DFT results

[ωB97M-V//ωB97X-D3(BJ)] gaseous SnCl(NMe2), name: chloro(dimethylamido)tin: Sn 5p share of the extra electron's orbital in the relaxed anion = 92 %, Cl 3p share of the extra electron's orbital in the relaxed anion = 5 %, root-mean-square radius of the extra electron's orbital in the relaxed anion = 2.1 Å
[ωB97M-V//ωB97X-D3(BJ)] gaseous SnEt2, name: diethyltin: Sn 5p share of the extra electron's orbital in the relaxed anion = 95 %, root-mean-square radius of the extra electron's orbital in the relaxed anion = 2.3 Å